Within ωB97M-V/SMD//B3LYP-D4 with 12 explicit outer waters, the aqueous equilibrium [Ru(NH3)3(H2O)3]³⁺ ⇌ [Ru(NH3)3(OH)(H2O)2]²⁺ + H⁺ (remark: this method missed its lab check; the method's mean absolute error on like measurements is 1.6 log units) is found to have a pKa at 25 °C of 1.2 and a standard Gibbs energy of reaction at 25 °C of 6.8 kJ/mol.
dissociative ionization of gaseous HfCl$_3$(NH$_3$) into HfCl$_2$(NH$_3$) + Cl⁺ + 2 e⁻ by electron impact was studied in B2GP-PLYP-D3(BJ)//ωB97X-D3(BJ) (remark: not checked against measurements), where its thermochemical threshold energy at 0 K equals 18.29 eV.
Fe on Si's site in β-Si3N4 in P63/m (charge -1, 5 unpaired electrons, no free-carrier scattering, 1e20 defects/cm³) was studied in PBEsol (partly with r2SCAN force constants) + T-matrix and Boltzmann transport (remark: the same calculation in r2SCAN missed its lab check on dopants that give free carriers; leaves out scattering by the defect's spin or reorientation; this method makes the pure crystal's conductivity far too high), where its mean phonon-defect scattering rate from the mass change alone (2 THz) equals 0.17 ns⁻¹, its mean phonon-defect scattering rate from the mass change alone (3 THz) equals 1.2 ns⁻¹, its mean phonon-defect scattering rate from the mass change alone (4 THz) equals 3.2 ns⁻¹, its mean phonon-defect scattering rate from the mass change alone (6 THz) equals 32 ns⁻¹, its mean phonon-defect scattering rate from the mass change alone (8 THz) equals 38 ns⁻¹ and its mean phonon-defect scattering rate from the mass change alone (12 THz) equals 33 ns⁻¹.
Within DFT-LDA, Pca2₁ ZrO$_2$ with 6.25% Ce on the cation sites ((111) film at +2% biaxial strain, one quasi-random Zr30Ce2O64 cell, uniform polarization reversal with oxygen crossing the cation planes, through Pbcm) (remark: the same calculation in r2SCAN+rVV10 missed its lab check; real films switch at far lower fields) is found to have an intrinsic coercive field from the path's steepest slope (forward) of 15.5 MV/cm and an intrinsic coercive field from the path's steepest slope (backward) of 16.0 MV/cm.
Within DFT (r2SCAN), Cu self-diffusion along the coincidence interface of Cu(111) with N-terminated wurtzite AlN(000-1) (matched at 13:9 surface cells, rotated by 13.9°, AlN strained by -2.2% and -2.2%) (remark: this method missed its lab check; an idealized interface) is found to have a formation energy of the Cu vacancy of 0.42 eV and a formation energy of the Cu self-interstitial of 0.03 eV.
HCOO(ads) → CO$_2$(ads) + H(ads) on Rh(111) at a F precoverage of 11.9 nm⁻² (1.01 nm² cell) was studied in RPBE//rev-vdW-DF2 (remark: the barrier may be too high, as the path starts above the reactants' lowest state; the saddle is mainly another motion than the bond's breaking; it binds differently on the clean surface), where its energy of the transition state less that on the clean surface, both relative to the gas equals 1.49 eV.
Within ωB97X-D3(BJ), gaseous Sb(OH)2⁻ (singlet, anion of: dihydroxoantimony) is found to have a Sb-O distance (center to ligand) of 2.044 Å and a O-Sb-O angle of 96 degrees.
Within DFT (PBEsol), a 2-atom Cu cluster on monolayer WSe2 (lowest form found, unreacted with the surface) (remark: the same calculation in r2SCAN+rVV10 missed its lab check) is found to have a binding energy per atom against isolated adatoms (positive if bound) of 0.53 eV, an energy to detach one atom as an isolated adatom of 1.05 eV, an energy per atom relative to the bulk metal of 2.17 eV and a binding energy per atom against free atoms (positive if bound) of 1.91 eV.
A lanthanum substitutional on lithium (LaLi) in rhombohedral LiNbO$_3$ in R3c was studied in r2SCAN with HSE06 band edges (remark: less sure for a partly filled d or f shell; the carriers may be the host's own; a charge may not be stable; the host's gap is unsure), where its transition level above valence band (+3/+2) equals 0.73 eV and its transition level below conduction band (+3/+2) equals 4.30 eV.
Ni randomly substituted for Si in NiSi$_2$ in Fm$\bar{3}$m (12.1 per 100 lattice sites, or 18% of the Si sites) was studied in r2SCAN on PBEsol geometries, where its rough share of the projected density of states at the Fermi level (on Ni) equals 83 % and its rough share of the projected density of states at the Fermi level (on Si) equals 17 %.
gaseous BuPO3H2 (name: butylphosphonic acid) was studied in CCSD(T)//ωB97X-D3(BJ), where its vertical ionization energy equals 10.87 eV.
Within hybrid DFT (HSE06), interstitial H atom in the vicinity of the a-Al$_2$O$_3$/a-In$_3$GaZn$_2$O$_8$ interface (3.2 Å into the amorphous Al2O3 from interface 1, bonded to 1 O at charge +1, bonded to 3 Al at charge -1) (remark: one site in one model; a metastable level; this method missed its lab check; includes rebonding) is found to have a vertical level above valence band of amorphous In3GaZn2O8 (charge -1 to 0) of 0.21 eV, a relaxation energy after the vertical transition (charge -1 to 0) of 2.02 eV and a mass-weighted displacement ΔQ between the charge states (0/-1) of 6.6 amu^½ Å.
gas-phase negative ion formation via e⁻ + GeHFCl$_2$ → GeFCl$_2$ + H⁻ was studied in B2GP-PLYP-D3(BJ)//ωB97X-D3(BJ) (remark: not checked against measurements), where its thermochemical threshold energy at 0 K equals 2.84 eV.
Within r2SCAN+rVV10, one Ta atom on free-standing monolayer 1T-SnS2 with one S vacancy in the upper face (where it lands from below) (remark: this method missed its lab check) is found to have a height above the sheet's mid-plane of -0.58 Å.
perovskite-phase SrTiO$_3$ with La occupying 1 of the Sr sites and Al occupying 1 of the Ti sites in 4 formula units (lowest arrangement found, (110) film at -2% biaxial strain, space group Pm) was studied in DD-PBE0 on r2SCAN+rVV10 geometries (remark: not checked against measurements; for one orientation of the dopants; its symmetry isn't settled), where its calculated band gap equals 3.5 eV.
The nearest metal to an H on metal at an O vacancy holding two H (charge 0) in amorphous In-Zn oxide (In:Zn = 1:2) was studied in LAK ΔSCF on r2SCAN geometries (remark: not checked against measurements; a learned potential made the glass), where its core-level Zn 2p binding-energy shift (relative to its element's mean in the defect-free film, mean over 4 sites where that is Zn) equals 0.01 eV, its core-level Zn 2p binding-energy shift (relative to its element's mean in the defect-free film, lowest of 4 sites where that is Zn) equals -0.24 eV, its core-level Zn 2p binding-energy shift (relative to its element's mean in the defect-free film, highest of 4 sites where that is Zn) equals 0.25 eV and its scatter (1σ) of the core-level Zn 2p binding-energy shift (over 4 sites where that is Zn) equals 0.20 eV.
Within r2SCAN-D4//PBE0-D3(BJ), the gas-phase reaction W(NEt2)6 → W(NHEt)(NEt2)5 + C2H4 (remark: not checked against measurements) is found to have an activation enthalpy at 298 K (one step) of 259.5 kJ/mol.
A silicon substitutional on hafnium (SiHf) in o-HfO$_2$ in Pca2$_1$ (charge -1, spin 1/2, about C1 symmetry, nucleus: Hf with 7 O at 2.10 to 2.25 Å, 3.28 Å from the atom with the most spin) was studied in PBEsol on HSE06 geometries (remark: the electron may be partly the host's own; the isotropic part lacks core polarization), where its isotropic ¹⁷⁷Hf hyperfine coupling a equals 11.3 MHz and its axial ¹⁷⁷Hf hyperfine coupling b (A∥ = a + 2b) equals 0.86 MHz.
a t-Hf$_{0.5}$Zr$_{0.5}$O$_2$ (101) slab in vacuum (P42/nmc, 6 cation layers) (indexed on a 3.6 × 3.6 × 5.2 Å cell, Hf and Zr in alternate planes, bare, doped with 2 Y for Hf and 1 O vacancy per 45 Å² cell, dopants in the outermost cation layer) was studied in PBEsol on r2SCAN+rVV10 geometries (remark: the same calculation in r2SCAN+rVV10 missed its lab check; the doped film is only metastable; the doped film is only metastable with the dopants in the middle), where its segregation energy from the film's middle (negative if favorable) equals -0.563 eV per Y.
Within rev-vdW-DF2, atomic H adsorbed on Al-terminated RuAl(100) precovered with 20.5 O per nm² (1.07 nm² cell) (remark: the surface itself rearranges; an adsorbed state may be short-lived; the layer has a lower arrangement that the search missed; may include a further rebuilding of the surface) is found to have a net Bader charge on the adsorbate of -0.38 e, a work function change on adsorption of 0.00 eV and a highest harmonic wavenumber of the adsorbate of 1322 cm-1.
Within HISS, a magnesium substitutional on silicon (MgSi) in α-quartz O$_2$Si in P3$_2$21 (net spin 0 μB at charge 0 and 1 μB at charge -1) (remark: it has rearranged away from the named sites; this method missed its lab check) is found to have a transition level above valence band (0/-1) of 2.77 eV and a transition level below conduction band (0/-1) of 6.20 eV.
The reaction O-H* + O-HfCl3* → (O)2HfCl2* + HCl (later ligand exchange; following O-H* + HfCl4 → O-HfCl3* + HCl; the grafted Hf is bonded to one O and one OH of the surface) on Si(100)-(2×1) with 0.5 ML OH and 0.5 ML H, one of each per dimer, every OH on the same side of the dimer row (1.18 nm² cell) was studied in rev-vdW-DF2//r2SCAN+rVV10 (remark: not checked against measurements), where its reaction energy (to the separated products) equals 0.69 eV, its reaction energy (to the adsorbed products, before desorption) equals 0.27 eV and its desorption energy of the gaseous product equals 0.42 eV.
wurtzite Ga$_{0.75}$Sc$_{0.25}$N doped with 12.5% B on the cation sites (stress-free, one quasi-random Ga30Sc12B6N48 cell, lowest unconstrained path found for polarization reversal in 48 formula units) was studied in HSE06 on r2SCAN+rVV10 geometries, where its calculated band gap (at the transition state) equals 3.0 eV.
Within harmonic transition-state theory on rev-vdW-DF2, IrF$_2$(a) → IrF(a) + F(a) on the Ir(111) facet (remark: this method missed its lab check on barriers) is found to have a log10 of the forward rate constant in s⁻¹ (200 °C) of 10.7, a log10 of the forward rate constant in s⁻¹ (300 °C) of 10.9, a log10 of the forward rate constant in s⁻¹ (400 °C) of 11.1 and a log10 of the backward rate constant in s⁻¹ (300 °C, per site at unit coverages) of 8.3.
a pair of neutral Cu and Pb atoms in vacuum (lowest electronic state found, positive if the Pb end is positive) was studied in scalar-relativistic r2SCAN, where its dipole moment (0.8 Å apart) equals -0.36 D, its dipole moment (0.9 Å apart) equals 0.68 D, its dipole moment (1 Å apart) equals 0.06 D, its dipole moment (1.1 Å apart) equals 0.24 D, its dipole moment (1.2 Å apart) equals 0.45 D and its dipole moment (1.3 Å apart) equals 0.50 D.
a free-standing α-Ga$_2$O$_3$(01$\bar{1}$2) slab (corundum, R$\bar{3}$c) with 10 cation layers (indexed on a 5.0 × 5.0 × 13.4 Å cell, bare) was studied in one-shot HSE06 on r2SCAN+rVV10 orbitals and geometries (remark: this method missed its lab check; the k-mesh can miss a band edge), where its ionisation energy (from the bulk band edge, mean of both faces) equals 8.11 eV.
Within HSE06 on r2SCAN geometries, an O atom (bonded to 2 In and 1 Ga; 2.60 Å from the defect) at an O vacancy holding one H (charge -1; as H on metal; the missing O was bonded to 2 In and 2 Ga; nearest metals Ga at 1.8 Å, Ga at 2.3 Å, In at 2.5 Å, Zn at 3.4 Å and In at 3.5 Å) in InGaZnO$_4$ quenched into the amorphous state at 270 K ps⁻¹ (remark: such values missed their lab check; a learned potential made the glass; the structure isn't a minimum in HSE06; it may ionize in a larger cell; metals trap two of the electrons, and in HSE06 such forms are almost never as stable as charge +1; includes a lasting rearrangement of the glass) is found to have a quadrupole coupling C_Q of ¹⁷O of 4.53 MHz.
An O atom (bonded to 3 In; 3.12 Å from the defect) at an O vacancy holding two H (charge +2; as one H on metal and a hydroxyl; the missing O was bonded to 4 In; nearest metals In at 2.0 Å, In at 2.3 Å, In at 2.4 Å, In at 2.7 Å and In at 3.6 Å) in amorphous oxide with a metal composition of In:Ga:Zn = 2:1:1 was studied in LAK on r2SCAN geometries (remark: such values missed their lab check; a learned potential made the glass), where its quadrupole coupling C_Q of ¹⁷O equals 4.42 MHz.
Within hybrid DFT (HSE06), interstitial hydrogen (H$_{\mathrm{i}}$) in 3C-CSi in F$\bar{4}$3m (3C polytype, charge 0, spin 1/2, about Cs symmetry) (remark: this charge is never the stable one; the cell is far too small for this state) is found to have a net spin on all the C atoms of 0.22 electrons, a net spin on all the H atoms of 0.02 electrons and a net spin on all the Si atoms of 0.77 electrons.
Al on In's site in zinc-blende InP in F-43m (neutral, 1e20 defects/cm³) was studied in HSE06 (partly with r2SCAN force constants) + T-matrix and Boltzmann transport (remark: the same calculation in r2SCAN missed its lab check), where its mean phonon-defect scattering rate (0.5 THz) equals 0.030 ns⁻¹, its mean phonon-defect scattering rate (1 THz) equals 0.58 ns⁻¹, its mean phonon-defect scattering rate (1.5 THz) equals 4.0 ns⁻¹, its mean phonon-defect scattering rate (2 THz) equals 17 ns⁻¹ and its mean phonon-defect scattering rate (3 THz) equals 68 ns⁻¹.
Within r2SCAN+rVV10, a t-ZrO$_2$ (001) slab in vacuum (P42/nmc, 6 cation layers) (indexed on a 3.6 × 3.6 × 5.2 Å cell, with 2 × (O replaced by 2 F) on each face per 26 Å² cell) (remark: not checked against measurements; it may have no barrier to the lower form; only metastable; the k-mesh can miss a band edge) is found to have an electron affinity (from the bulk band edge, face with the higher vacuum level) of 4.15 eV and an electron affinity (from the bulk band edge, face with the lower vacuum level) of 4.12 eV.
Within scalar-relativistic Hartree-Fock, a pair of neutral Ar and Xe atoms in vacuum (lowest electronic state found, spin-unrestricted) (remark: unlike r2SCAN's) is found to have a net number of unpaired spins (0.35 Å apart) of 2 and a net number of unpaired spins (1.3 Å apart) of 0.00.